DFT results

ωB97M-V//ωB97X-D3(BJ) predicts that gaseous Mo(MeCp)(CO) (name: carbonyl(methylcyclopentadienyl)molybdenum) (remark: a ground state's spin is unsure) has a Mo 4d contribution to the hole orbital after ionisation without geometry relaxation of 71 %, a C 2p contribution to the hole orbital after ionisation without geometry relaxation of 15 %, an O 2p contribution to the hole orbital after ionisation without geometry relaxation of 11 % and a hole-orbital RMS radius (vertical ionisation) of 1.7 Å.